crystal & space group & case & method & remark & result \\
\hline
ordered Cu$_{2}$Sn$_{0.5}$Ge$_{0.5}$S$_{3}$ & #8 & - & r2SCAN & - & highest zone-centre vibration of the computed cell 377.9 cm⁻¹; energy of mixing from Cu2GeS3 and Cu2SnS3 in the Imm2 structure 3.039 meV/atom \\
AuSrZn & #74 & - & r2SCAN & - & resistivity at 300 K 39.9 μΩ cm \\
Hf$_{5}$S$_{6}$Ti & #189 & - & PET-OMAD-S (machine-learned potential) & - & bulk modulus 154 GPa \\
Sr$_{2}$PbO$_{4}$ (strontium orthoplumbate) & #11 & - & r2SCAN & doubtful & hole mass (harmonic mean over directions) 3.144 m_e \\
D0a Cu$_{3}$Ti & - & -1% uniaxial deformation along [010] & EAM (force field) & - & volume 13.3 Å³ per atom \\
AsBaO$_{6}$Rh & #149 & - & r²SCAN+rVV10 & - & largest spin moment on one atom 0.969 μB \\
AgPdSc & #42 & - & BLYP & - & density of states within about 0.4 eV of the Fermi level 0.537 states/eV per atom \\
CsLi2AsBr6 & R-3 & - & GAM & - & mean electronic relative permittivity 3.428; long-wavelength refractive index (mean over directions) 1.851; birefringence (extraordinary less ordinary index) -0.222 \\
Li$_{3}$SbS$_{4}$ (lithium thioantimonate) & #215 & (001) in-plane biaxial strain of +1% & PBEsol & - & energy relative to the unstrained cell 0.467 meV/atom; mean in-plane stress, positive in tension 0.347 GPa \\
Hf$_{2}$Mo & #63 & +2% uniaxial deformation along [010] & HSE12 & - & volume 20.2 Å³ per atom \\
CoNi3In4 & Im-3m & - & PBEsol+SOC & - & density of states within about 0.2 eV of the Fermi level 0.638 states/eV per atom; largest spin moment on one atom 0.941 μB; largest orbital moment on one atom, in size 0.086 μB \\
CuRh & #99 & - & r2SCAN & - & volume 12.7 Å³ per atom \\
B$_{2}$Ru$_{2}$Tb & #139 & -1% uniaxial deformation along [110] & PBEsol+SOC & - & density of states within about 0.2 eV of the Fermi level 1.688 states/eV per atom; largest spin moment on one atom 5.757 μB; largest orbital moment on one atom, in size 1.481 μB \\
ordered In$_{0.5}$Ga$_{0.25}$Al$_{0.25}$Sb$_{0.75}$As$_{0.25}$ & #1 & - & HSE06 & - & density 5.266 g/cm³; mean distance to the nearest neighbour 2.599 Å; lattice constant a 6.240 Å; lattice constant b 6.242 Å; lattice constant c 7.598 Å; mean distance from In to its 4 nearest neighbours 2.781 Å \\
ordered In$_{0.5}$Ga$_{0.25}$Al$_{0.25}$N & #156 & - & HSE12s & - & calculated smallest direct gap 1.666 eV \\
AlBP2 & P-4m2 & -1.5% uniaxial strain along [110], other dimensions held & r²SCAN+D3(BJ) & - & calculated band gap 0.72 eV \\
Cu2ZnSnS2Te2 & Fmm2 & at 4 GPa & PBEsol & without LO-TO splitting & highest zone-center phonon frequency 313 cm⁻¹ \\
Ba2OPo & P4/nmm & - & r2SCAN & - & hole mass (harmonic mean over directions) 0.637 m_e \\
ordered Ge$_{0.5}$Si$_{2.5}$C & #38 & external pressure of 4.5 GPa & r2SCAN & - & lowest optical phonon at the zone centre (negative if imaginary) 83.37 cm⁻¹ \\
ordered Si$_{0.375}$Ge$_{0.625}$ & #38 & - & r2SCAN & - & calculated smallest direct gap 0.688 eV \\
Nb$_{5}$Pt$_{3}$ & #65 & - & HSE06 & - & formation energy -0.56 eV per atom \\
half-Heusler HfPtGe & F-43m & +0.8% biaxial strain in the (111) plane & r2SCAN & - & volume 19.4 Å³ per atom \\
kotulskite (PdTe) & P63/mmc & -0.75% uniaxial strain along [0001] & PET-OMat-S (machine-learned potential) & without LO-TO splitting & highest zone-center phonon frequency 177 cm⁻¹ \\
I$_{4}$MnRb$_{2}$ & #139 & (001) in-plane biaxial strain of -2.25% & r2SCAN & - & net magnetic moment 0.00 μB per atom \\
Cd$_{3}$HgTe$_{6}$Zn$_{2}$ & #156 & - & PBEsol & - & volume 32.1 Å³ per atom \\
Mo$_{2}$NiRu & #139 & - & r2SCAN & - & resistivity from phonons at 300 K (in the basal plane) 8.782 μΩ cm; resistivity from phonons at 300 K (along c) 11.48 μΩ cm; electron-phonon coupling constant λ 0.425; electrons' mean free path at 300 K 9.436 nm \\
Ta$_{4}$V$_{3}$ & #191 & - & PBEsol & - & volume 15.8 Å³ per atom \\
CaGe$_{2}$Pt$_{2}$ & #139 & - & r²SCAN+SOC & - & density of states within about 0.2 eV of the Fermi level 0.483 states/eV per atom \\
AsMoP & #36 & (001) in-plane biaxial strain of -0.75% & LAK & - & calculated band gap 0.00 eV \\
Al$_{6}$As$_{5}$Sb & #8 & - & optB86b-vdW & doubtful: it includes the strain energy of another functional's geometry & formation energy -0.18 eV per atom \\
CdHg3Te4 & R3m & at 1.5 GPa & r²SCAN+D3(BJ)-ATM & - & calculated band gap 0.00 eV \\
ordered Mg$_{0.75}$Zn$_{0.25}$O & #25 & external pressure of 8 GPa & PET-OMat-S (machine-learned potential) & - & volume 10.9 Å³ per atom \\